Formula  Symmetry  Case  Theory  Result
As2 Fe1 V1 (001)  Pbcn  -  r2SCAN  adsorption energy of whole H2O in r2SCAN -0.47 eV
Y3As2Te  P-3m1  -  r2SCAN  shear modulus 50 GPa; Young's modulus 123 GPa
Mn1 O40 Sn3 Ti16  P1  -  r2SCAN  shear modulus 103 GPa; Young's modulus 262 GPa
copper tantalum telluride (Cu3TaTe4)  P-43m  (100) slab  RPBE  adsorption energy of whole CO2 in RPBE -0.09 eV
F7 Hf1 Y1  P21  -  r2SCAN  volume 15.3 Å³ per atom
D024 HfPd3  P63/mmc  species: O2  r2SCAN  energy given off on taking up O2 8.35 eV per molecule; mass that the first step takes up as O2 2.6 %
RbBiO2  C2/c  -  r2SCAN  energy of the cheapest swap of two unlike atoms 1.48 eV
Mg1 O3 Sn2  Pnma  -  HSE06  theoretical least direct gap 2.11 eV; theoretical band gap with spin-orbit coupling 1.67 eV; density 5.42 g/cm³; energy above competing phases 109 meV/atom